Computed values

According to HSE06+D3(BJ), TaPdTe3S (P3m1) (remark: without LO-TO splitting) has a highest phonon wavenumber at q = 0 (without LO–TO splitting) of 309 cm⁻¹.

At the HSEsol level, Sr2RuGa (R3m) (remark: without LO-TO splitting) shows a highest phonon wavenumber at q = 0 (without LO–TO splitting) of 254 cm⁻¹.

At the r2SCAN+D3(BJ)-ATM level, K2YO6Br (Fm-3m) (on the lattice of K2YO6I) (remark: without LO-TO splitting) shows a highest phonon wavenumber at q = 0 (without LO–TO splitting) of 670 cm⁻¹.

According to LDA, AlB2-type ScZn2 (-3% biaxial strain in the (0001) plane, other dimensions held) (remark: without LO-TO splitting) has a highest phonon wavenumber at q = 0 (without LO–TO splitting) of 294 cm⁻¹.

According to PBEsol, In2GaP3 (I-4m2) (-0.75% biaxial strain in the (001) plane) (remark: without LO-TO splitting) has a highest phonon wavenumber at q = 0 (without LO–TO splitting) of 346 cm⁻¹.

According to PBEsol, MgHg2Se2Te (Imm2) (remark: without LO-TO splitting) has a highest phonon wavenumber at q = 0 (without LO–TO splitting) of 276 cm⁻¹.

At the SevenNet-l3i5 (machine-learned potential) level, Ru2CoAl3 (P4/mmm) (remark: without LO-TO splitting) shows a highest phonon wavenumber at q = 0 (without LO–TO splitting) of 341 cm⁻¹.

At the PET-OMAD-S (machine-learned potential) level, BaPtZnIn (R3m) (remark: without LO-TO splitting) shows a highest phonon wavenumber at q = 0 (without LO–TO splitting) of 183 cm⁻¹.

At the HSE06 level, Zr2TaSn (Cmcm) (remark: without LO-TO splitting) shows a highest phonon wavenumber at q = 0 (without LO–TO splitting) of 233 cm⁻¹.

At the LDA level, SiBr2Cl (C2/m) (at 1.5 GPa) (remark: without LO-TO splitting) shows a highest phonon wavenumber at q = 0 (without LO–TO splitting) of 597 cm⁻¹.

According to PBEsol0, InMnGaF6 (P312) (remark: without LO-TO splitting) has a highest phonon wavenumber at q = 0 (without LO–TO splitting) of 522 cm⁻¹.

According to PET-OMAD-S (machine-learned potential), Sr2Au3Si (Pmm2) (remark: without LO-TO splitting) has a highest phonon wavenumber at q = 0 (without LO–TO splitting) of 328 cm⁻¹.

At the PET-OMat-S (machine-learned potential) level, BaSr2CdTe4 (Cmmm) (remark: without LO-TO splitting) shows a highest phonon wavenumber at q = 0 (without LO–TO splitting) of 137 cm⁻¹.

According to r2SCAN, Li2SnGeSe3S (Cm) (+1.6% biaxial strain in the (100) plane, other dimensions held) (remark: without LO-TO splitting) has a highest phonon wavenumber at q = 0 (without LO–TO splitting) of 346 cm⁻¹.

At the PET-MAD-S 1.6 (machine-learned potential) level, K2MgZrS4 (P2/m) (remark: without LO-TO splitting) shows a highest phonon wavenumber at q = 0 (without LO–TO splitting) of 327 cm⁻¹.

According to Hartree-Fock, trizinc divanadate (P-1) (at 15 GPa) (remark: without LO-TO splitting) has a highest phonon wavenumber at q = 0 (without LO–TO splitting) of 1050 cm⁻¹.